DFT results

Task: estimate the r²SCAN+rVV10 result for BeO (space group P42/mnm) (+2% biaxial strain in the (110) plane, other dimensions held).
Answer: calculated band gap Eg 7.61 eV
As measured, unstrained BeO (P63mc) has a band gap of 10.6 eV.

Q: What does DFT-PBEsol give for TaNbW₂C₂ (space group P3m1, No. 156)?
A: The DOS within ~0.2 eV of EF is 0.334 states/eV per atom, the Hill shear modulus is 166.0 GPa, the aggregate Young's modulus Y (VRH) is 418.2 GPa, the C11 is 528.0 GPa, the C12 is 139.6 GPa and the C13 is 188.7 GPa.

Q: What does DFT-r2SCAN give for ScLaAl₂Si₂ (space group P3̄m1, No. 164)?
A: The volume is 20.4 A^3/atom.

Q: What does RS-DDH give for KNa₂P (space group Pmmn, No. 59) (+1.5% biaxial strain in (001), no Poisson relaxation)?
A: The calculated band gap Eg is 1.01 eV.

Q: What does DFT-r2SCAN give for PtCu2Zn3 (space group P4/mmm)?
A: The volume is 13.0 A^3/atom.

Task: estimate the SCAN result for TiIrAg₂ (space group P4/mmm, No. 123).
Answer: magnetization M 0.19 Bohr magnetons per atom

Q: What does PET-MAD-S 1.6 (machine-learned potential) give for SrMg₂PAs (space group P3m1, No. 156)?
A: The volume is 24.1 A^3/atom.

Task: estimate the DFT-PBEsol result for AgCoPd₂As₂ (space group P4̄m2, No. 115).
Answer: lowest q = 0 optical phonon frequency ν_opt (minus sign if imaginary) 32.73 1/cm

Task: estimate the DFT-HSE06 result for LuCoZn (space group Imma, No. 74).
Answer: lowest q = 0 optical phonon frequency ν_opt (minus sign if imaginary) 34.68 1/cm

Q: What does MACE-MPA-0 (machine-learned potential) give for Rh₂Al₃ (space group P3̄m1, No. 164)?
A: The volume is 15.7 A^3/atom.

Task: estimate the DFT-r2SCAN result for CdMg₃S₂Te₂ (space group Pm, No. 6) (+1.5% (001) biaxial strain).
Answer: a 7.578 Å, unit-cell edge length b 4.379 Å, unit cell dimension c 7.429 Å, D_calc 3.614 g/cm³, nearest-neighbor distance averaged over all atoms 2.557 Å and minimum distance from Te to its nearest neighbors 2.738 Å

Q: What does DFT-r2SCAN give for LaTiTaO₆ (space group P3̄1c, No. 163) (+1% (0001) biaxial strain)?
A: The volume is 13.6 A^3/atom.

Task: estimate the DFT-r2SCAN result for CaVZnF₆ (space group P312, No. 149) (+3.6% (0001) biaxial strain).
Answer: volume 13.4 A^3/atom

Q: What does DFT-PBEsol give for Ta₂WTi₂C₅ (space group P3m1, No. 156) (remark: without LO-TO splitting)?
A: The highest-frequency Γ mode without LO–TO splitting is 707 1/cm.

Q: What does DFT-HSE06 give for Lu₂Ti₂O₇ (space group C2/m, No. 12)?
A: The calculated band gap Eg is 5.61 eV.

Q: What does DFT-HSE06 give for Ag₂HfP₂ (space group P3̄m1, No. 164)?
A: The C44 is 69.80 GPa, the Poisson's ratio (Hill) is 0.285, the longitudinal wave speed cL in a polycrystal is 4.638 km/s, the isotropic aggregate VS is 2.544 km/s and the θD from elastic constants is 319.7 K.

Task: estimate the DFT-PBEsol result for Ti₂CrN (space group R3̄m, No. 166).
Answer: ΔEf -0.84 eV atom⁻¹

Task: estimate the DFT-PBEsol result for Na₂ZnSnSe₂S₂ (space group C2, No. 5).
Answer: ΔEf -0.73 eV atom⁻¹

Q: What does DFT-PBEsol give for V6PtAl (space group Pm-3)?
A: The volume is 13.4 A^3/atom.

Q: What does DFT-PBEsol give for InGeSb (space group R3̄m, No. 166) (remark: doubtful: two programs disagree under PBEsol; metallic, and in good metals electrons carry most of the heat; the lattice part leaves out scattering by electrons, so may be too high)?
A: The lattice thermal conductivity (κxx + κyy + κzz)/3 at room temperature is 4.997 W/mK and the κL along the c axis at room temperature is 4.679 W/mK.

Task: estimate the PET-MAD-S 1.6 (machine-learned potential) result for TiZr₂Al (space group I4/mmm, No. 139) (remark: without LO-TO splitting).
Answer: highest-frequency Γ mode without LO–TO splitting 245 1/cm

Q: What does DFT (LDA) give for Lu₃AlN (space group Pm3̄m, No. 221)?
A: The ΔEf is -1.09 eV atom⁻¹.

Task: estimate the DFT-HSE06 result for AuAl (space group Pm3̄m, No. 221).
Answer: volume 16.2 A^3/atom

Q: What does PET-MAD-S 1.6 (machine-learned potential) give for CdAlPSe (space group R3m, No. 160)?
A: The lowest q = 0 optical phonon frequency ν_opt (minus sign if imaginary) is 62.68 1/cm.